At the r2SCAN+rVV10 level, a slab model of the tetragonal Hf0.5Zr0.5O2 (101) surface (P42/nmc, free-standing, 6 cation layers) (indexed with a = 3.6 Å, b = 3.6 Å, c = 5.2 Å, alternating Hf/Zr layers, coverage of 2 H2O per 45 Å² surface cell on each side) (remark: not checked against measurements; sensitive to the arrangement of H; the k-mesh can miss a band edge) shows an electron affinity from the bulk band edge for the surface with the higher vacuum level of 2.35 eV and an Eea relative to the bulk conduction-band edge (face with the lower vacuum energy) of 2.19 eV. According to r2SCAN+rVV10, a substrate-free ZrO2 film 8 cation layers thick, cut parallel to the (011) plane of the monoclinic P21/c crystal (1 O per face in a 38 Å² surface unit cell, each replaced with 2 F) (remark: not checked against measurements; the k-mesh can miss a band edge) has a mean electron affinity χ of the two faces, referenced to the bulk conduction band minimum of 4.07 eV. At the HSE06 on r2SCAN+rVV10 geometries level, a free-standing (010) film of 8 cation layers cut from polar orthorhombic (Pca21) HfO2 (polar axis c, in-plane lattice relaxed, with areas as cut, bare) (remark: not checked against measurements; the k-mesh can miss a band edge) shows a mean electron affinity χ of the two faces, referenced to the bulk conduction band minimum of 2.45 eV.